{"formula": "CuCd2GaTe4", "sg": "I-42m", "case": "(102) surface", "xc": "r2SCAN+rVV10", "γ_surf [J/m^2]": 0.43}
{"formula": "Fe6Co", "sg": "R-3m", "xc": "r2SCAN+rVV10", "heat of formation [eV per atom]": -0.07}
{"formula": "cubic Ni3Ga3Al4", "sg": "#229", "xc": "DFT-r2SCAN", "heat of formation [eV per atom]": -0.36}
{"formula": "G-phase Ta6Co16Si7(110) surface", "xc": "DFT-r2SCAN", "r²SCAN adsorption energy of H [eV]": -1.02, "ΔE_ads(OH) at the r²SCAN level [eV]": -2.056, "r²SCAN adsorption energy difference ΔE_H − ΔE_OH [eV]": 1.04}